Simulation summary

formula  space group  functional  average volume per atom [Å3/atom]
Ba2CuPdO4  Amm2  r²SCAN+rVV10  16.6